First-principles data

MnAlGeO5 [Pnnm] by r2SCAN+U → band gap pressure coefficient -29.0 meV/GPa, calculated volumetric deformation potential of the energy gap 3.57 eV, calculated derivative of the smallest direct gap with respect to ln V 3.57 eV, logarithmic volume derivative of the magnetic moment 0.11, bulk modulus under hydrostatic loading 123 GPa